Calculated properties

formula; space group; functional; largest local moment [μ_B]; μ_0M_s [T]; Fermi-level spin polarization magnitude [%]; E(lowest non-FM order) − E(FM) [meV per magnetic atom]
Ca4Zn2N; I41/amd, No. 141; r²SCAN; 0.09; 0.00; 0.00; -34